Simulation summary

Compound	Symmetry	Theory	Result
Li7TaO6	R3	PBE	calculated min. direct gap 4.666 eV
Pb2SnTiO6	Pmm2	SevenNet-l3i5 (machine-learned potential)	wavenumber of the lowest-lying optical phonon at the Brillouin zone centre (negative if imaginary) 43.37 cm-1